Crystal & Space group & System & Functional & Remark & Result \\
\hline
titanium substituting for Co at the Σ3 (112)[1-10] symmetric tilt grain boundary in fluorite CoSi2 & - & 2.89 solutes per nm² of boundary & DFT-r2SCAN & - & shortest Ti–Si interatomic distance 2.43 angstrom; shortest Ti–Co interatomic distance 2.73 angstrom; net atomic charge of the Ti solute from Bader analysis 1.28 e; Δδ_n (normal expansion, relative to clean GB) 0.07 angstrom \\
titanium disilicide & Fddd, no. 70 & C54 phase, b < a < c setting, under hydrostatic tension & DFT-r2SCAN & past the first instability in r2SCAN & min. Ti-Si distance at max. stress (neighbors defined at zero strain) 2.75 angstrom; maximum Ti–Si bond length at peak stress (bonds as defined in the unstrained crystal) 3.20 angstrom; shortest Si–Si bond length at peak stress among bonds present in the unstrained crystal 2.66 angstrom; length of the longest original Si–Si bond at the stress maximum 3.14 angstrom \\